compound & symmetry & system & functional & result \\
\hline
PbBrI & Pnma & Sb substituting for Pb, 1 in 8 & r²SCAN & net spin moment of the cell 1 μB; largest spin moment on one atom 0.483 μB \\
As2Np & P4/nmm & (100) facet, film thickness 3.9 Å & DFT-LDA & work function 4.7 eV \\